Computed values

Formula; Space group; System; Method; Result
sulvanite-type Cu3TaSe4; P-43m; +0.8% strain applied along the [111] axis; optB88-vdW; V/N 23 Å^3/atom
tin platinum sulfide (Sn3PtS8); P-3m1; -; LDA; formation enthalpy -0.6 eV atom⁻¹
ordered Sn0.5Ge0.5Se0.5Te0.5; -; nanosheet; GLLB-SC; calculated smallest valence-to-conduction band gap at the same k-point 1.303 eV
tin molybdenum sulfide (SnMoS4); P-6m2; -; PBE+D3(BJ); V/N 19 Å^3/atom
Mn2VSbTe5; -; nanosheet; PBE; magnetic moment per atom 1.3 μB/atom
TaMoSe3Te; P3m1; -; rev-vdW-DF2; near-Fermi-level density of states (DOS, window half-width ≈ 0.2 eV) 0.599 states/eV per atom
V2WCrN2; P4mm; -; PBEsol; formation enthalpy -0.8 eV atom⁻¹
CSi7; Pm; -; MACE-MPA-0 (machine-learned potential); V/N 18 Å^3/atom
LiSiVO5; P21/m; -; r²SCAN; largest single-site spin moment (m_max) 0.000 μ_B
Sc3InAlN5; C2/c; -; PBE; total energy with respect to the Imm2-ordered phase -15.80 meV atom⁻¹
ordered Al0.5Ga0.5P0.5As0.5; Pmc21; sheared by +2.4% between the [001] and [010] axes; PBEsol; "avg. NN distance rNN 2.386 Å; d_min(As–first shell) 2.435 Å; longest center-to-vertex distance in the As coordination polyhedron 2.454 Å"
LiAlHf2O6; Pmm2; -; SevenNet-0 (machine-learned potential); formation enthalpy -2.9 eV atom⁻¹
AlPS4; P-42c; -; rev-vdW-DF2; calculated smallest valence-to-conduction band gap at the same k-point 2.650 eV
HfVO4; Pmn21; -; PBEsol; "near-Fermi-level density of states (DOS, window half-width ≈ 0.4 eV) 0.419 states/eV per atom; largest single-site spin moment (m_max) 0.984 μ_B; energy relative to the I-4m2 phase -1.69 meV atom⁻¹"
magnesium manganese selenide (MgMn2Se4); Fd-3m; -; LDA (VWN); largest single-site spin moment (m_max) 2.178 μ_B
HgZnPt2F12; P-1; -; PBE; calculated bandgap energy 1.8 eV